{"formula": "ZnIn2Te2Se2", "sg": "C2", "xc": "HSE", "theoretical band gap [eV]": 1.49}
{"formula": "InGaO3", "sg": "Cmc21", "case": "-1.5% uniaxial strain along [100]", "xc": "HSE06+D3(BJ)", "theoretical band gap [eV]": 3.49, "lab value": "unstrained InGaO3 (β-Ga2O3 type, C2/m): band gap 3.3 eV (approximate)"}
{"formula": "Li10N3Br", "sg": "P-6m2", "case": "-1% biaxial strain in the (0001) plane", "xc": "GGA-PBEsol", "theoretical band gap [eV]": 1.46}
{"formula": "tetragonal Zr5Ta3", "sg": "P4/mmm", "case": "in the Ta3Nb5 lattice", "xc": "HSE", "theoretical band gap [eV]": 0.00}
{"formula": "cubic InCu4Mg", "sg": "F-43m", "xc": "rVV10", "theoretical band gap [eV]": 0.00}
{"formula": "hexagonal Ag3Ti", "sg": "P6_3/mmc", "case": "+2% (0001) biaxial strain", "xc": "r²SCAN-L", "theoretical band gap [eV]": 0.00}
{"formula": "rhombohedral TaBaP2", "sg": "R-3m", "xc": "HSE", "theoretical band gap [eV]": 0.00}
{"formula": "Sn3SSeTe", "sg": "Cm", "case": "on the lattice of Ge3SSeTe", "xc": "GGA-PBEsol", "theoretical band gap [eV]": 0.00}
{"formula": "Al3PSb2", "sg": "P3m1", "xc": "GW (G0W0@r²SCAN)", "theoretical band gap [eV]": 0.98}
{"formula": "Na2LaSbTe4", "sg": "P2/m", "xc": "DD-r²SCANH", "theoretical band gap [eV]": 1.52}
{"formula": "tetragonal AlGaPbSe4", "sg": "P4/nbm", "xc": "MS0", "theoretical band gap [eV]": 1.39}
{"formula": "cubic BiCuAg", "sg": "F-43m", "xc": "r²SCAN", "theoretical band gap [eV]": 0.00}